DFT results

r2SCAN+rVV10 predicts that Bi₂OS₂(1 0 0) surface in C2/m, no. 12 (top layer S, then Bi, from the bulk band edges) has an electron affinity of 3.80 eV.